Task: estimate the HSE06 + spin-orbit coupling result for the SiGe (Ge fraction 0.15625)/SiGe (Ge fraction 0.09375) interface, coherently strained to (110)-oriented Ge.
Answer: band offset CBM(Si0.90625Ge0.09375) − CBM(Si0.84375Ge0.15625) -0.0434 eV, band offset VBM(Si0.84375Ge0.15625) − VBM(Si0.90625Ge0.09375) 0.0243 eV, calculated energy gap of Si0.84375Ge0.15625 0.830 eV and calculated energy gap of Si0.90625Ge0.09375 0.811 eV

Task: estimate the HSE06 + spin-orbit coupling result for the GaAs/In0.125Al0.5Ga0.375As0.6875Sb0.3125 interface, coherently strained to (001)-oriented GaAs.
Answer: band offset CBM(In0.125Al0.5Ga0.375As0.6875Sb0.3125) − CBM(GaAs) 0.255 eV, band offset VBM(GaAs) − VBM(In0.125Al0.5Ga0.375As0.6875Sb0.3125) -0.242 eV, calculated energy gap of GaAs 1.30 eV and calculated energy gap of In0.125Al0.5Ga0.375As0.6875Sb0.3125 1.32 eV

Task: estimate the a dielectric-dependent hybrid + spin-orbit coupling result for β-Al0.25In0.25Ga1.5O3/β-In0.25Ga1.75O3 on β-In0.25Ga1.75O3(010).
Answer: band offset CBM(β-In0.25Ga1.75O3) − CBM(β-Al0.25In0.25Ga1.5O3) -0.198 eV, calculated energy gap of β-Al0.25In0.25Ga1.5O3 4.90 eV and calculated energy gap of β-In0.25Ga1.75O3 4.75 eV

Q: What does a dielectric-dependent hybrid + spin-orbit coupling give for the β-Ga2O3/β-AlGaO3 interface, coherently strained to (−201)-oriented β-AlGaO3?
A: The band offset CBM(β-AlGaO3) − CBM(β-Ga2O3) is 0.870 eV, the calculated energy gap of β-Ga2O3 is 5.24 eV and the calculated energy gap of β-AlGaO3 is 6.33 eV.

Task: estimate the a dielectric-dependent hybrid + spin-orbit coupling result for the Ba0.5Ca0.5ZrO3/La0.5Bi0.5In0.5Y0.5O3 interface, coherently strained to (001)-oriented La0.5Bi0.5In0.5Y0.5O3 (remark: this method failed a lab check: barrier for electrons).
Answer: band offset CBM(La0.5Bi0.5In0.5Y0.5O3) − CBM(Ba0.5Ca0.5ZrO3) -0.281 eV

Q: What does HSE06 + spin-orbit coupling give for In0.4375Al0.1875Ga0.375P/GaAs on GaAs(110)?
A: The band offset CBM(GaAs) − CBM(In0.4375Al0.1875Ga0.375P) is -0.297 eV, the band offset VBM(In0.4375Al0.1875Ga0.375P) − VBM(GaAs) is -0.583 eV, the calculated energy gap of In0.4375Al0.1875Ga0.375P is 2.18 eV and the calculated energy gap of GaAs is 1.30 eV.

Task: estimate the HSE06 + spin-orbit coupling result for the Ge/GeSn (Sn fraction 0.09375) interface, coherently strained to (001)-oriented Ge.
Answer: band offset CBM(Ge0.90625Sn0.09375) − CBM(Ge) -0.0601 eV, band offset VBM(Ge) − VBM(Ge0.90625Sn0.09375) -0.197 eV, calculated energy gap of Ge 0.716 eV and calculated energy gap of Ge0.90625Sn0.09375 0.459 eV

Task: estimate the HSE06 + spin-orbit coupling result for the GaSb/HgZnTe (Hg fraction 0.0625) interface, coherently strained to (110)-oriented InAs (remark: this method failed a lab check: barrier for electrons).
Answer: band offset CBM(Hg0.0625Zn0.9375Te) − CBM(GaSb) 0.451 eV

Q: What does HSE06 + spin-orbit coupling give for the AlGaAs (Al fraction 0.8125)/AlGaAs (Al fraction 0.1875) interface, coherently strained to (001)-oriented GaAs?
A: The band offset CBM(Al0.1875Ga0.8125As) − CBM(Al0.8125Ga0.1875As) is -0.0664 eV, the band offset VBM(Al0.8125Ga0.1875As) − VBM(Al0.1875Ga0.8125As) is -0.367 eV, the calculated energy gap of Al0.8125Ga0.1875As is 1.97 eV and the calculated energy gap of Al0.1875Ga0.8125As is 1.53 eV.

Q: What does HSE06 + spin-orbit coupling give for In0.9375Ga0.0625As0.9375Sb0.0625/In0.625Ga0.375As0.75Sb0.25 on InAs(001)?
A: The band offset CBM(In0.625Ga0.375As0.75Sb0.25) − CBM(In0.9375Ga0.0625As0.9375Sb0.0625) is 0.140 eV, the band offset VBM(In0.9375Ga0.0625As0.9375Sb0.0625) − VBM(In0.625Ga0.375As0.75Sb0.25) is -0.207 eV, the calculated energy gap of In0.9375Ga0.0625As0.9375Sb0.0625 is 0.202 eV and the calculated energy gap of In0.625Ga0.375As0.75Sb0.25 is 0.134 eV.

Q: What does HSE06 + spin-orbit coupling give for the AlP/GaP interface, coherently strained to (001)-oriented Al0.1875Ga0.8125P?
A: The band offset CBM(GaP) − CBM(AlP) is 0.596 eV, the band offset VBM(AlP) − VBM(GaP) is -0.603 eV, the calculated energy gap of AlP is 2.21 eV and the calculated energy gap of GaP is 2.21 eV.
Experiment gives the interface of AlP with GaP (zincblende) a valence band offset of 0.55 eV (GaP's edge is the higher).

Q: What does HSE06 + spin-orbit coupling give for the Si/SiGe (Ge fraction 0.09375) interface, coherently strained to (001)-oriented Si0.5Ge0.5?
A: The band offset CBM(Si0.90625Ge0.09375) − CBM(Si) is 0.0722 eV, the band offset VBM(Si) − VBM(Si0.90625Ge0.09375) is -0.0455 eV, the calculated energy gap of Si is 0.793 eV and the calculated energy gap of Si0.90625Ge0.09375 is 0.819 eV.